Relaxed structures from a DFT study of Al on Mg's site next to a vacancy of Mg in MgO (Fm-3m)

They can include metastable forms, forms that only their symmetry keeps from distorting, and reference structures, such as a clean host or a free molecule. Many lattices were held, and may come from another functional. Learned potentials proposed many of the starting structures, and made any amorphous part.

A supercell with the defect (1 Al, 78 Mg and 80 O atoms, net moment 1 μB), relaxed in HSE06:
159
Lattice="4.2038 8.4076 -8.4076 8.4076 8.4076 4.2038 8.4076 -8.4076 4.2038" pbc="T T T"
O 8.405 4.206 -6.303
Mg 4.214 6.314 -6.317
O 6.308 6.315 -6.313
Mg 8.398 6.302 -6.303
Mg 6.297 8.409 -6.284
O 8.415 8.413 -6.292
Mg 8.404 10.516 -6.296
O 8.394 2.098 -4.193
Mg 10.501 2.095 -4.213
O 2.103 4.199 -4.194
Mg 4.197 4.209 -4.207
O 6.3 4.199 -4.199
Mg 8.404 4.203 -4.203
O 10.52 4.186 -4.204
O 4.207 6.308 -4.203
Mg 6.307 6.305 -4.202
O 8.406 6.3 -4.205
Mg 10.508 6.299 -4.205
O 6.307 8.421 -4.208
Mg 8.408 8.406 -4.199
O 10.512 8.408 -4.213
O 8.398 10.515 -4.213
Mg 10.51 10.517 -4.207
O 10.511 12.617 -4.207
O 14.718 2.121 -2.205
Mg 6.429 -0.006 -2.105
O 8.432 0.002 -2.098
Mg 10.534 -0.003 -2.114
O 12.612 0.005 -2.098
Mg 4.152 2.144 -2.105
O 6.269 2.072 -2.088
Mg 8.427 2.114 -2.102
O 10.527 2.102 -2.119
Mg 12.619 2.096 -2.104
O 4.212 4.221 -2.096
Mg 6.303 4.214 -2.1
O 8.4 4.195 -2.101
Mg 10.514 4.213 -2.095
O 12.617 4.2 -2.107
Mg 14.711 4.205 -2.1
O 6.309 6.307 -2.1
Mg 8.418 6.315 -2.09
O 10.513 6.292 -2.12
Mg 12.599 6.302 -2.103
O 14.71 6.3 -2.106
Mg 16.815 6.303 -2.098
Mg 6.32 8.408 -2.086
O 8.402 8.409 -2.113
Mg 10.502 8.407 -2.124
O 12.627 8.407 -2.124
Mg 14.707 8.409 -2.104
O 16.8 8.407 -2.094
Mg 8.42 10.5 -2.088
O 10.51 10.522 -2.119
Mg 12.599 10.513 -2.107
O 14.704 10.505 -2.092
Mg 16.809 10.514 -2.099
Mg 10.515 12.602 -2.097
O 12.613 12.613 -2.102
Mg 14.708 12.619 -2.111
O 2.117 2.214 -1.952
Al 2.104 2.05 -0.053
O 10.528 8.413 -0.122
Mg 6.293 -2.103 -0.003
O 8.404 -2.095 -0.004
Mg 10.516 -2.104 -0.004
Mg 4.153 -0.004 0.04
O 6.271 0.013 -0.029
Mg 8.427 -0.001 0.007
O 10.514 -0.001 0
Mg 12.614 -0.001 0.001
O 4.081 2.1 -0.003
Mg 6.311 2.104 -0.002
O 8.406 2.093 -0.01
Mg 10.518 2.101 -0.005
O 12.629 2.099 -0.009
Mg 14.717 2.106 0.021
Mg 4.202 4.217 0.005
O 6.293 4.188 -0.006
Mg 8.419 4.214 0.009
O 10.514 4.184 -0.013
Mg 12.602 4.202 -0.002
O 14.714 4.198 -0.003
Mg 16.82 4.208 0.002
Mg 6.316 6.317 0.012
O 8.412 6.303 0.001
O 12.615 6.308 0.004
Mg 14.701 6.305 0.003
O 16.808 6.31 0.007
Mg 18.933 6.314 -0.012
Mg 12.552 8.403 -0.043
O 14.691 8.407 0.029
Mg 16.829 8.407 -0.007
O 18.914 8.42 0.012
O 12.595 10.505 0.021
Mg 14.696 10.508 0.003
O 2.119 0.15 0.109
Mg 10.511 6.365 0.06
Mg 8.472 8.403 0.069
Mg 10.509 10.445 0.052
Mg 6.312 -4.213 2.1
O 8.403 -4.196 2.106
Mg 10.501 -4.18 2.103
O 6.3 -2.098 2.096
Mg 8.4 -2.104 2.098
O 10.508 -2.103 2.112
Mg 12.619 -2.096 2.103
Mg 6.298 -0.001 2.106
O 8.4 -0.001 2.092
Mg 10.514 0.002 2.102
O 12.612 -0.001 2.099
O 6.29 2.098 2.082
Mg 8.405 2.104 2.098
O 10.512 2.091 2.097
Mg 12.62 2.096 2.108
O 14.723 2.101 2.11
O 4.2 4.201 2.101
Mg 6.315 4.217 2.101
O 8.397 4.189 2.098
Mg 10.503 4.179 2.1
O 12.63 4.179 2.103
Mg 14.714 4.196 2.109
O 16.812 4.207 2.106
O 10.53 6.183 2.107
O 6.286 6.293 2.102
Mg 12.555 6.259 2.098
O 14.695 6.33 2.105
Mg 16.835 6.292 2.102
O 18.924 6.302 2.1
Mg 8.472 6.374 2.097
O 8.273 8.411 2.104
O 12.616 8.411 2.105
Mg 10.511 6.354 4.138
Mg 8.46 8.403 4.131
O 8.545 -6.305 4.202
O 10.513 -4.302 4.221
Mg 8.411 -4.206 4.196
O 8.419 -2.111 4.198
Mg 10.507 -2.088 4.208
O 12.595 -2.108 4.206
Mg 8.408 0.002 4.199
O 10.509 0 4.199
Mg 12.612 0.002 4.203
O 14.694 0 4.195
O 8.404 2.1 4.194
Mg 10.506 2.102 4.207
O 12.61 2.098 4.21
Mg 14.722 2.09 4.218
O 16.834 2.101 4.222
Mg 8.418 4.213 4.192
O 10.511 4.188 4.214
Mg 12.601 4.197 4.207
O 14.711 4.207 4.204
Mg 16.821 4.194 4.215
O 8.428 6.321 4.2
O 12.598 6.326 4.198
Mg 14.7 -0.003 6.301
Mg 16.865 2.032 6.302
O 14.705 2.115 6.322
